crystal  symmetry  case  functional  result
TiRu2PbO6  R3, rhombohedral  Pb-site Bi (BiPb), site fraction 1/4  DFT (PBEsol)  substitution energy 0.17 eV
Zn2Ir2B  P4/mbm, tetragonal  -  DFT (PBEsol)  K_0 219 GPa